rock-salt ZnTe in Fm-3m | r²SCAN | density of states within about 0.4 eV of the Fermi energy 0.366 states/eV per atom | energy relative to wurtzite 332.8 meV atom⁻¹